DFT results

formula; symmetry; case; method; remark; result
Nb2W2Mo3C7; P3m1; point defect P_C (site 1 of 7), 4.76% P doping; r2SCAN+SOC; -; density of states within about 0.4 eV of the Fermi level 0.325 states/eV per atom
CrGaAl2; I4/mmm; point defect Fe_Cr, 1/8 substitution; HSE06; -; "density of states within about 0.4 eV of the Fermi level 0.231 states/eV per atom; spin polarisation near the Fermi level -4.66 %; net spin moment of the cell 0.201 μB; largest spin moment on one atom 3.461 μB"
La3RhPt2Sn3; P31m; neutral point defect Pt_i, 27-atom host supercell; HISS; -; density of states within about 0.4 eV of the Fermi level 0.286 states/eV per atom
Au3Ag2In3; C2/m; -; WC; -; density of states within about 0.4 eV of the Fermi level 0.300 states/eV per atom
PtIn2; Fm-3m; Sn substituting for Pt, 25% Sn; rSCAN; -; density of states within about 0.4 eV of the Fermi level 0.304 states/eV per atom
In2Ga6N7Sb; Pm; -; SG4; -; density of states within about 0.4 eV of the Fermi level 0.101 states/eV per atom
CaGa4; P-1; neutral point defect V_Ga (site 2 of 2), 25-atom host supercell; r2SCAN; -; density of states within about 0.4 eV of the Fermi level 0.291 states/eV per atom
Co3RuAg6Cu6; Pm; -; HSE06; -; "density of states within about 0.4 eV of the Fermi level 0.289 states/eV per atom; spin polarisation near the Fermi level -18.53 %; largest spin moment on one atom 2.304 μB"
Mg4Rh2AuCu; R-3m; Cd substituting for Mg (14-fold site), 1 in 16; r2SCAN; -; density of states within about 0.4 eV of the Fermi level 0.363 states/eV per atom
Sn3Si4C3; Cm; -; LDA; -; density of states within about 0.4 eV of the Fermi level 0.205 states/eV per atom
ordered Ta0.5Nb0.5N; P-3m1; -; r2SCAN; -; density of states within about 0.4 eV of the Fermi level 0.268 states/eV per atom
RuAgO4; C2/c; point defect Mn_Ru, 1/4 substitution; r2SCAN+rVV10; -; density of states within about 0.4 eV of the Fermi level 0.407 states/eV per atom
Y2AuP2O; C2/m; -; HSE12; doubtful: the average over energy may be far from the value at the Fermi level itself, and can even change the other way; density of states within about 0.4 eV of the Fermi level 0.030 states/eV per atom
Ba7Bi3O2; I4/mmm; neutral point defect V_O, 24-atom host supercell; r2SCAN; -; density of states within about 0.4 eV of the Fermi level 0.645 states/eV per atom
V5Pd; Cmmm; -; SCAN; -; density of states within about 0.4 eV of the Fermi level 0.978 states/eV per atom
TiIrGe; Pnma; -; HSE06; -; density of states within about 0.4 eV of the Fermi level 0.509 states/eV per atom
CoPdAu2In; P3m1; point defect Ag_In, 1/6 substitution; HSEsol; -; "density of states within about 0.4 eV of the Fermi level 0.349 states/eV per atom; net spin moment of the cell 0.019 μB; largest spin moment on one atom 2.177 μB"
PtAg15; P-6m2; neutral point defect Ag_i, 32-atom host supercell; r2SCAN+SOC; -; density of states within about 0.4 eV of the Fermi level 0.270 states/eV per atom
ordered Mg2.5Zn0.5Ga; P63/mmc; -; r2SCAN+SOC; -; density of states within about 0.4 eV of the Fermi level 0.251 states/eV per atom
Pt5S2Se6Te2; Cm; neutral point defect V_Pt (next to 4 Se and 2 Te), 30-atom host supercell; OFR2; -; density of states within about 0.4 eV of the Fermi level 0.327 states/eV per atom
HfZrTi2N4; R-3m; point defect W_Hf, 1/4 substitution; MS-B86bl; -; density of states within about 0.4 eV of the Fermi level 0.376 states/eV per atom
NbW3S3Se5; Pm; point defect As_S (site 2 of 3), 1/6 substitution; rev-vdW-DF2; -; density of states within about 0.4 eV of the Fermi level 0.430 states/eV per atom
RuNi3Al4; P4/mmm; Cu substituting for Ni (next to 8 Al and 6 Ni), 1 in 12; HISS; -; density of states within about 0.4 eV of the Fermi level 0.289 states/eV per atom
La2Au4AgGe3; P-4m2; -; HISS; -; density of states within about 0.4 eV of the Fermi level 0.328 states/eV per atom
Ba2SrCr2O8; R3m; neutral point defect V_Ba (6-fold site), 26-atom host supercell; PBEsol; -; "density of states within about 0.4 eV of the Fermi level 0.401 states/eV per atom; spin polarisation near the Fermi level 57.30 %; net spin moment of the cell 1.999 μB; largest spin moment on one atom 0.683 μB"
Ba3Ti2MoO9; P-3m1; -; mBEEF; -; density of states within about 0.4 eV of the Fermi level 0.295 states/eV per atom
La3IrPd2Sn3; P-62m; -; HSE06; -; density of states within about 0.4 eV of the Fermi level 0.346 states/eV per atom
L12 PtNi3; -; point defect Si_Pt, 1/8 substitution; PBEsol; -; "density of states within about 0.4 eV of the Fermi level 1.495 states/eV per atom; spin polarisation near the Fermi level -45.26 %; net spin moment of the cell 15.66 μB; largest spin moment on one atom 0.623 μB"
C15 YbRh2; -; -; OFR2; 4f moments left out; "density of states within about 0.4 eV of the Fermi level 1.020 states/eV per atom; largest spin moment on one atom 0.000 μB"
Ag3Zn4Al4; P-1; -; HSE06; -; density of states within about 0.4 eV of the Fermi level 0.259 states/eV per atom
Y2Cu4AlGe3; P-4m2; point defect Zn_Al, 1/4 substitution; HISS; -; density of states within about 0.4 eV of the Fermi level 0.255 states/eV per atom
AlB2-type yttrium diboride; -; -; vdW-DF-cx; -; density of states within about 0.4 eV of the Fermi level 0.351 states/eV per atom